First-principles data

GaIn2N7Sc4 (I4mm, tetragonal) | r2SCAN | atomic volume: 12 Å3/atom
Co4GeSc2Sn (P4/nmm, tetragonal) | PET-OMat-S (machine-learned potential) | incompressibility: 141 GPa
MnPtSn (F-43m), on the lattice of UPtSn | r2SCAN | Debye temperature from elastic constants: 184.3 K
AlInSe6Zn3 (R3, rhombohedral), under biaxial strain of +3% in the (0001) plane, other dimensions fixed | LDA | calculated band gap Eg: 0.9 eV
C3H6N8O6 (P-1, triclinic), pressure: 2 GPa | r2SCAN+D3(BJ) (remark: doubtful) | harmonic mean of the directional hole effective masses: 3.995 m_e
Ga3AlPAs3 (P3m1), +2% biaxial strain in the (10-10) plane | B3PW91 | calculated band gap Eg: 1.8 eV
KLuO2 (R-3m, rhombohedral) | HSE06 | calculated band gap Eg: 2.3 eV
vanadium(III) chloride (VCl3), sheet, in the TiCl3 lattice | HSEsol | ionisation energy: 7.9 eV
Au2LaSi2 (P4/nmm, tetragonal) | PET-OMat-S (machine-learned potential) | incompressibility: 104 GPa
CuHfTi (P4/nmm, tetragonal), (110) biaxial strain, ε = +0.75% | r2SCAN | lattice constant a: 3.066 Å | cell parameter along the c axis: 10.81 Å | D_calc: 9.473 g cm⁻³ | mean nearest-neighbour (NN) spacing: 2.721 Å | shortest bond length from Hf to its first coordination sphere: 2.856 Å | d_max from Hf to its first coordination shell: 3.429 Å
Ni3Ru5 (Im-3m, cubic) | HSE06 (remark: doubtful: it includes the strain energy of another functional's geometry) | ΔHf: 0.4 eV atom⁻¹
Pd5Ti3 (P4/mmm, tetragonal), +2.4% axial strain in the [100] direction | SOGGA | atomic volume: 15 Å3/atom